Simulation summary

[r²SCAN+rVV10] monoclinic VKS₂ (space group C2/c): density-of-states mass of conduction electrons = 8.2 mₑ, conduction band effective density of states Nc at 300 K = 5.9e+20 cm⁻³, energy difference from the first conduction band to the next with the same spin = 0.00 eV, valence-band hole effective mass = 3.6 mₑ, m*_DOS,h = 6.3 mₑ, effective valence band density of states (300 K) = 4e+20 cm⁻³
[r²SCAN] cubic IrSr₂ (space group Fm-3m): dip position in the reflection spectrum = 520 nm, dip reflectance = 27 %